Calculated properties

Al4Ir2Li (R-3m) / r2SCAN, for the best-conducting or the mean polarisation (remark: above a zero of ε1 at 4.72 eV that is too damped to count) / lowest plasmon resonance energy (max-conductivity or avg. polarization): 20.00 eV
AlC2Hf4 (Cmcm) / phonons alone in r2SCAN, at 300 K / r2SCAN electron mean free path at 300 K: 5.8 nm
AsS3Sc (P2_1/m) / r2SCAN meta-GGA / ΔE_f: -1.1 eV per atom
Al2GeMgN4 (Pmn2_1), (110) surface / r2SCAN meta-GGA / surface formation energy: 2.1 J m-2
Sb2TeS5 (Cmcm) / HSE06+D3 / calculated band gap: 0.5 eV
CuInMg2 (P4/mmm), spin-orbit: if heavy / r2SCAN meta-GGA / r2SCAN electron-phonon resistivity at 300 K in the lowest-resistivity direction, including any SOC correction: 6.25 micro-ohm cm / maximum-to-minimum directional resistivity ratio from r2SCAN with any spin-orbit coupling correction: 1.53 / Ziman resistivity ρ_e-ph at T = 77 K (r²SCAN plus SOC correction, if any): 1.37 micro-ohm cm / temperature coefficient of the phonon-limited resistivity at 300 K (r2SCAN, with any spin-orbit correction): 0.351 % per K / r2SCAN Drude scattering time τ of electrons at 300 K, including any SOC correction: 11.4 fs / r2SCAN plasma energy including any spin-orbit correction: 7.80 eV
CaO11V4 (C2/m) / r2SCAN meta-GGA / volume per atom: 13 Å³/atom
CsMgAl2F9 (C2/c) / r2SCAN meta-GGA / K_0: 68 GPa
BaPbTe (P4/nmm) / r2SCAN+rVV10 / volume per atom: 40 Å³/atom
AuGeTe3Tl (P4/mcc) / r2SCAN meta-GGA / total magnetic moment per atom: 0.0 Bohr magnetons per atom
CaO6Pd3 (Cmmm) / r2SCAN, at 300 K with vibrations / vibrationally corrected r²SCAN volume at 300 K: 11.75 Å³/atom
PTe2Ti2 (R-3m) / HSE06+D3 / volume per atom: 20 Å³/atom
YScH2O2 (P-4m2) / r2SCAN meta-GGA / calculated direct gap E_g^dir: 3.80 eV
AsCu3S3 (P2_13) / r2SCAN meta-GGA / total magnetic moment per atom: 0.0 Bohr magnetons per atom
CuK3O (Pm-3m) / HSE06 hybrid DFT / calculated band gap: 1.5 eV
cesium tungstate (Cs2WO4) (C2/m), (100) surface / r2SCAN meta-GGA / surface formation energy: 0.2 J m-2